Yb2Ni4AsP3 (Amm2)
functional: r2SCAN
remark: doubtful: the average over energy may be far from the value at the Fermi level itself, and can even change the other way
DOS near EF (about ±0.4 eV): 1.877 states/eV per atom